Simulation summary

Q: What does r2SCAN meta-GGA give for Au1 C1 Co1 Sc2 (P4/mmm, no. 123)?
A: The net spin moment is 0.00 μB/atom.

Q: What does r2SCAN+U give for Li4MgMnO6 (C2)?
A: The net spin moment is 0.08 μB/atom.

Q: What does r2SCAN+U give for Al1 Mg14 Ni1 O16 (P4/mmm, no. 123)?
A: The net spin moment is 0.00 μB/atom.

Task: estimate the r2SCAN+rVV10 result for RbKNbBr6 (P-31c).
Answer: net spin moment 0.11 μB/atom

Q: What does r2SCAN meta-GGA give for B4 Fe2 Ir2 Rh1 Y2 (Fmmm, no. 69)?
A: The net spin moment is 0.00 μB/atom.

Q: What does r2SCAN+U give for Ca1 Fe7 Mn1 O24 Sr7 (R3m, no. 160)?
A: The net spin moment is 0.78 μB/atom.

Q: What does r2SCAN meta-GGA give for Pu1 S1 Se1 (P21/c, no. 14)?
A: The net spin moment is 1.68 μB/atom.

Task: estimate the r2SCAN meta-GGA result for Cr1 Cu1 Fe1 Se4 (P4122, no. 91).
Answer: net spin moment 0.00 μB/atom